beta-trisilicon tetranitride, N-site As, charge -1, spin 1/2, on the N site with 3 Si at a mean 1.74 Å, about C1 symmetry, nucleus: Si with 4 N at 1.71 to 1.74 Å, 3.2 Å from the atom with the most spin | r²SCAN on HSE06 geometries (remark: this charge is never the stable one) | net spin on the atom (in its Voronoi cell) 0.035 electrons
*CO$_2$ → *CO + *O on Ru(0001) predosed with oxygen to 5.9 atoms nm⁻², supercell area of 1.02 nm² | optB88-vdW//rev-vdW-DF2 (remark: the same calculation in rev-vdW-DF2 missed its lab check on clean surfaces' barriers; the barrier may be too high, as the path starts above the reactants' lowest state; it binds differently on the clean surface) | energy of the transition state less that on the clean surface, both relative to the gas 0.70 eV
Al$_2$O$_3$/Ge(001) interface, Al atom (bonded to 5 O at 1.80 to 2.18 Å; 6.0 Å into the amorphous Al2O3 from the interface) in a stack | DFT-HSE06 (remark: one small model of the interface) | intrinsic-atomic-orbital (IAO) charge of Al (ground state) 1.34 e
CH$_3$CHCH$_2$ on the Al-terminated (001) surface of θ-phase CuAl$_2$ | r²SCAN+rVV10//rev-vdW-DF2 (remark: the same calculation in rev-vdW-DF2 missed its lab check) | adsorption energy (negative if bound) -1.31 eV | formation energy (against CH4(g) and H2(g)) 1.86 eV
clean Si(100)-p(2×2) with buckled dimers, C atom (in CH3Al; bonded to 3 H and Al) of reacted AlHMe2 (split into CH4Al (on Si) and CH3 (on Si)), θ = 0.85 nm⁻² | r²SCAN ΔSCF on r²SCAN+rVV10 geometries (remark: its lab check passed, but had no case like this; other products may be lower) | core-level C 1s binding energy (from the vacuum level of the adsorbate-free surface, calibrated to one measured line) 288.75 eV
Si adatom on Ir(111) precovered with 7.8 Si atoms per nm², supercell area of 1.03 nm² | rev-vdW-DF2 | net Bader charge on the adsorbate 0.67 e | work function change on adsorption -0.01 eV | highest harmonic wavenumber of the adsorbate 284 cm-1
RhSi (rhodium monosilicide) [P2$_1$3], Si antisite on the Rh site | PBEsol + defect scattering theory (remark: not checked against measurements; only the initial slope, as a whole at.% may add far less; may not be converged with the cell's size) | residual resistivity in the dilute limit 782 μΩ cm per at.%
gas-phase dissociative electron attachment e⁻ + W(iPr)F5 → W(iPr)F4⁻ + F | PBE0-D3(BJ)//ωB97X-D3(BJ) (remark: not checked against measurements) | thermochemical threshold energy at 0 K 2.42 eV
H$_3$PO$_4$-mediated Si–N bond scission by water at the Si(OH)$_2$-NH unit of the Si(OH)$_2$NH(SiH$_2$NH)$_2$ ring (silicon nitride cluster model, aqueous phase), microsolvated by 3 extra waters, 1 mol/L etchant, associative route | ωB97M-V/C-PCM//B3LYP-D4 (remark: this method missed its lab check; in ωB97M-V/SMD it lies below a neighboring minimum, so is no barrier from that side) | Gibbs energy of the second transition state relative to the separated reactants (H transfer, 25 °C) 19.6 kJ/mol
gas-phase dissociation Cu(vtms)⁺ (rearranged) → Cu + SiMe3(vinyl)⁺, vtms: vinyltrimethylsilane | ωB97M-V//ωB97X-D3(BJ) (remark: not checked against measurements; unsure, as CCSD(T) disagrees) | dissociation energy at 0 K 4.14 eV
the aqueous reaction PH(O)(OCH2CH3)2 + H2O → CH3CH2OH + PH(O)(OH)(OCH2CH3), undissociated molecules at 1 mol/L in pure water, no explicit solvent | ωB97M-V/SMD//B3LYP-D4 (remark: checked against only a few measurements) | Gibbs energy of reaction at 25 °C -2.9 kJ/mol | electronic energy of reaction 11.8 kJ/mol
initially bare a-Al$_2$O$_3$ with 2.7 HCl adsorbed per nm², removal of one surface atom as AlCl3(g), 1.11 nm² supercell | RPBE//r²SCAN+rVV10 (remark: not checked against measurements; a rebuilt layer, which a real surface needn't reach; an upper bound; one patch of a glass that a learned potential made) | removal energy (at the easiest site found, with any ligands taken from the surface) 5.81 eV
gas-phase DEA reaction PF$_2$Br + e⁻ → PF$_2$ + Br⁻ | CCSD(T)//ωB97X-D3(BJ) (remark: not checked against measurements) | thermochemical threshold energy at 0 K -0.33 eV
amorphous HfO2 with 6.7 OH per nm², Cl atom (bonded to 3 F, and to O of the surface) of intact adsorbed ClF3, coverage 0.84 per nm² | r²SCAN on r²SCAN+rVV10 geometries (remark: one small patch, and a learned potential made the glass; at best metastable, as a reacted form is lower; less sure, as electrons probably drifted into a level that the hole pulls down) | Bader charge of Cl (with the core hole, counting its charge) 1.10 e | adsorbate's gain of Bader electrons with the core hole (which overstates the charge transfer) 0.55
B2 TiRh, r2SCAN lattice parameters and atomic positions | LAK (remark: the lattice has imaginary phonons at 295 K in one or more functionals) | mean Fermi velocity 4.24 ×10⁵ m/s
amorphous gallium-zinc oxide (1:5 Ga:Zn), O atom (bonded to 1 Ga and 3 Zn; 2.91 Å from the defect) at an O vacancy holding one H (charge -1; as H on metal; the missing O was bonded to 2 Ga and 1 Zn; nearest metals Ga at 1.7 Å, Zn at 1.8 Å, Ga at 2.5 Å, Zn at 3.1 Å and Zn at 3.3 Å) | LAK on r²SCAN geometries (remark: such values missed their lab check; a learned potential made the glass; metals trap two of the electrons, and in HSE06 such forms are almost never as stable as charge +1) | quadrupole coupling C_Q of ¹⁷O 2.35 MHz
Ca_Hf + V_O complex at the (010)-plane 180° domain wall in Pca2₁ orthorhombic Hf$_{0.5}$Zr$_{0.5}$O$_2$, for a complex in the 0 charge state at (0, 0, 0) and (0.25, -0.25, 0.25) of the nonpolar parent cell, one per 53 Å² of wall, 3-fold oxygen site, cation layers alternating along c, tetragonal distortion inverted, polar layers in registry, Pbca-like wall advancing as O moves through the cation plane | PBEsol on r²SCAN+rVV10 geometries (remark: not checked against measurements) | barrier for the wall to step through the defect (easier direction) 0.781 eV | barrier for the wall to step through the defect (harder direction) 0.898 eV | highest overall climb for the wall to pass the defect (easier direction) 0.814 eV | highest overall climb for the wall to pass the defect (harder direction) 0.898 eV | barrier for the same area of wall without the defect 0.729 eV
Pb_S in free-standing monolayer 2H-WS$_2$ | rev-vdW-DF2 (remark: not checked against measurements) | formation energy when neutral (from fcc Pb and α-S) 3.21 eV
Al substituting for Si at the (101) twin boundary in MnP-type NiSi, one solute atom per 1.01 nm² | RPBE (remark: not checked against measurements; the fracture surfaces are metastable) | Rice-Wang change in the work of separation per solute atom (negative if embrittling) (solute at its most stable site on either fracture surface) 0.08 eV
AlN(10$\bar{1}$0) surface with each top-layer Al capped by one NH$_2$ and each top-layer N by one H, band of the symmetric N-H stretch of weakly hydrogen-bonded NH2 bonded to Al (2 modes per cell) at the reacting site before the step N-H* + SiMe3(NMe2) → N-SiMe3* + HNMe2, 0.9 nm² surface cell | DFT-PBEsol (remark: not checked against measurements; rough, from few k-points) | infrared intensity (per cell, summed over both in-plane directions) 410 km/mol
amorphous In-Ga-Zn oxide (In:Ga:Zn = 4:2:3), O atom (bonded to 1 In, 2 Ga and 1 Zn at 1.88 to 2.18 Å), defect-free, quenched sample 3 | LAK on r²SCAN geometries (remark: such values missed their lab check; a learned potential made the glass) | quadrupole coupling C_Q of ¹⁷O 2.79 MHz
amorphous InGaZnO4 of low density (5.53 g/cm³), In atom (bonded to 5 O at 2.03 to 2.17 Å), defect-free, quenched sample 4 | LAK on r²SCAN geometries (remark: such values missed their lab check, which had only other elements; a learned potential made the glass; the sign means little, as η is near 1) | quadrupole coupling C_Q of ¹¹⁵In 207 MHz
clean Cu(111) surface, C atom (bonded to 2 H, C and S) of intact adsorbed EtSH, θ = 1.14 nm⁻² | RPBE ΔSCF on r²SCAN+rVV10 geometries (remark: its lab check passed, but had no case like this) | core-level C 1s binding energy (from the Fermi level, calibrated to one measured line) 285.41 eV
interstitial Ca in amorphous Ta$_2$O$_5$, E$_F$ = E$_g$/2 above the VBM | HSE06 on r²SCAN geometries (remark: not checked against measurements; a learned potential made the glass) | most stable charge state 2 e